According to RPBE//r²SCAN+rVV10, the etch step *Ti + *OH + HF(g) + H2O(g) → *Ti-F + H2O(g) + H2O(g) (HF turning OH into H2O, with H2O as the proton's relay) on hydroxylated anatase TiO2(001), with 4.7 terminal OH per nm² (1.28 nm² cell) (remark: not checked against measurements; other bonds change too) has a transition-state energy relative to the adsorbed products of 0.44 eV and an effective activation energy Ea,eff (largest uphill climb from any state to a later one, desorption included) of 0.89 eV.